Within rev-vdW-DF2//r2SCAN+rVV10, the etch step (*Ge)SiI3 + H(g) → *Ge• + SiHI3(g) (H• breaking the last Si-Ge back bond, from the Si side) on H-Ge(111) surface with each top Ge atom singly terminated (cell area 1.25 nm²) (remark: not checked against measurements) is found to have an E_ads of the reactant (negative if bound) of -0.09 eV, a net energy change from isolated reactants to isolated products of -0.95 eV, an adsorbed product complex energy with respect to the isolated reactants of -1.42 eV and an E_des of the gaseous product of 0.47 eV. Within HSE06-D3(BJ)//r2SCAN+rVV10, the reaction O-Si(OEt)3* + N2H4 → O-Si(OEt)2(NHNH2)* + EtOH (co-reactant's ligand exchange; following O-H* + Si(OEt)4 → O-Si(OEt)3* + EtOH; the grafted Si is bonded to one O of the surface) on OH-terminated α-cristobalite SiO2(101) with 4.9 OH nm⁻² as single silanols (cell area 1.63 nm²) (remark: not checked against measurements) is found to have an E_ads before reaction (negative = bound) of -0.87 eV, a net energy change from isolated reactants to isolated products of 0.49 eV, a reaction energy ΔE at the best site sampled, with reactants and products at infinite separation of 0.36 eV, a reaction energy ΔE from non-interacting reactants to adsorbed products, desorption not included of -0.06 eV and a ΔE_des (gaseous product) of 0.56 eV. Within r2SCAN+rVV10, the reaction ZrCp(NMe2)3 → Zr(C5H5)(NMe2)2* + NMe2* (dissociative adsorption) on bare β-Si3N4(0001) (cell area 1.50 nm²) (remark: not checked against measurements) is found to have an E_ads before reaction (negative = bound) of -6.61 eV and a final-state energy referenced to the separated reactants of -5.76 eV. The etch step (*Si)(*SiH)Si(OH)2 + H2O(g) → (*Si)Si(OH)3 + *SiH2 (H2O breaking the Si-Si chain bond; once the site has reacted with 1 H2O) on H-Si(110) surface with each top Si atom singly terminated (cell area 1.25 nm²) was studied in rev-vdW-DF2//r2SCAN+rVV10 (remark: not checked against measurements), where its E_ads of the reactant (negative if bound) equals -0.47 eV and its relative energy of the product (separated reactants = 0) equals -0.21 eV.